NbCo6Sn3 in P63/m
functional: r2SCAN
largest atomic moment: 1.72 μB
magnetisation: 0.65 T
size of the spin polarisation at Fermi level: 6 %

Ba$_3$(O$_2$)$_4$ in #2
functional: r2SCAN
largest atomic moment: 0.55 μB
magnetisation: 0.00 T
lead of parallel spins over the best other order: -2.3 meV per magnetic atom

tetragonal BaTiN2(001) surface in P4/nmm, tetragonal
functional: RPBE
adsorption energy of N by RPBE: 0.89 eV

Ni$_{18}$TlAl$_{12}$Te$_2$ in #123
functional: r2SCAN
formation energy: -0.53 eV/atom

BeCO$_3$ in #167
functional: HSE06
theoretical least direct gap: 6.79 eV

Ta$_2$WMo$_2$O$_{14}$ in #166
functional: DD-r²SCANH with spin-orbit coupling
theoretical band gap: 3.81 eV

AuGaTe2 in I-42d
functional: r²SCAN+rVV10
density: 7.29 g/cm³
energy above competing phases: 32 meV/atom
cohesive energy: 3.16 eV/atom

BaGeF$_6$ in #148
functional: r²SCAN+rVV10
density: 5.08 g/cm³
energy above competing phases: -129 meV/atom
cohesive energy: 4.88 eV/atom
experimental value: BaGeF6 (R-3m): density 4.56 g/cm³

ordered MgSe$_{0.5}$S$_{0.5}$ in #115
functional: r2SCAN
volume: 24.4 Å³/atom

SeO$_3$ in #167, F on the O site
functional: the study of a defect in HSE06 (with r²SCAN+rVV10's lattice and size correction)
dopant donor level below the conduction-band bottom, by HSE06: 0.08 eV
defect's acceptor level by HSE06, above the valence-band top: 2.22 eV
defect's deepest level by HSE06, from the nearer band edge: 0.08 eV

Y$_2$GaVO$_6$ in #14
functional: HSE06
theoretical least direct gap: 2.97 eV
theoretical band gap with spin-orbit coupling: 2.93 eV

NbWC$_2$ in #194
functional: r2SCAN
volume: 10.8 Å³/atom

Rh4IrCd2SiB2 in P4/mbm
functional: r2SCAN
volume: 13.0 Å³/atom

ZnBe$_2$S$_3$ (310) surface in #36
functional: r²SCAN+rVV10
surface energy: 0.73 J/m2

Fe$_4$Ni$_5$ in #12
functional: r2SCAN
shear modulus: 74 GPa
Young's modulus: 197 GPa

Zr$_3$Sb (120) surface in #86
functional: PBEsol
surface energy: 1.59 J/m2